Compound  Space group  System  Theory  Result
Rb2Hg2PtBr8  C2/m, #12  -  r2SCAN+rVV10  electrons per atom (filled shells, Rb 4p) 6.0; band centre from the valence band top (filled shells, Rb 4p) -9.87 eV; electrons per atom (filled shells, Hg 5d) 9.9; band centre from the valence band top (filled shells, Hg 5d) -6.48 eV; electrons per atom (filled shells, Pt 5d) 8.8; band centre from the valence band top (filled shells, Pt 5d) -1.39 eV
SrNi2Rh3  P6/mmm, #191  -  r²SCAN  unscreened plasma energy of free electrons 4.61 eV; least unscreened plasma energy over polarisations 4.02 eV; lowest plasmon 9.54 eV; plasmonic quality −ε1/ε2 at 633 nm 0.61; sunlight absorbed by an opaque piece 27 %; daylight through a 10 nm film 17 %
Fr2Ag2HfSe4  C222  -  r2SCAN+rVV10  field gradient Vzz (Se) 10.9 ×10²¹ V/m²; field gradient's asymmetry (Se) 0.70
NaTl2PS4  I-42m  -  r2SCAN+rVV10  field gradient Vzz (P) 0.24 ×10²¹ V/m²; field gradient's asymmetry (P) 0.00; field gradient Vzz (S) 17.7 ×10²¹ V/m²; field gradient's asymmetry (S) 0.14; quadrupole coupling size (S) 29.7 MHz; highest NQR line (S) 14.9 MHz
KAuF4  I4/mcm, #140  -  HSE  calculated band gap 4.6 eV
ScAg6Zn8  R-3, #148  -  r²SCAN  plasma frequency 4.79 eV; rms Fermi velocity 6.91 ×10⁵ m/s; resistivity times mean free path 16.0 ×10⁻¹⁶ Ω m²; lowest plasma frequency 4.36 eV; highest plasma frequency 5.55 eV; resistivity times mean free path along best axis 12.5 ×10⁻¹⁶ Ω m²
Ru2PtGa3  Cmmm, #65  -  r²SCAN  colour CIELAB (L*) 74; colour CIELAB (a*) -2; colour CIELAB (b*) 3; colour CIELAB (C*) 3
matlockite (PbClF)  P4/nmm, #129  -  r²SCAN  field gradient Vzz (Pb) 3.64 ×10²¹ V/m²; field gradient's asymmetry (Pb) 0.00; field gradient Vzz (Cl) -2.95 ×10²¹ V/m²; field gradient's asymmetry (Cl) 0.00; quadrupole coupling size (Cl) 5.83 MHz; highest NQR line (Cl) 2.92 MHz
Cu2CoF6  C2/m, #12  -  r2SCAN+U  net moment 0.0 μB/atom
La6Ru2Sn  C2/m, #12  99Ru Mössbauer parameters  r²SCAN  isomer shift against Ru metal (Ru) 0.03 mm/s; quadrupole coupling (Ru) 0.88 mm/s; field gradient Vzz (Ru) 11.4 ×10²¹ V/m²; field gradient's asymmetry (Ru) 0.33
Pd5PtCu6  Cmmm, #65  -  r²SCAN  absorption of a small sphere in water (400 to 700 nm) 19 μm²/μm³; absorption of a small sphere in water (700 to 1350 nm) 5.5 μm²/μm³
RbNaSnF6  Pbcn, #60  -  r²SCAN  r2SCAN gap without the coupling 6.33 eV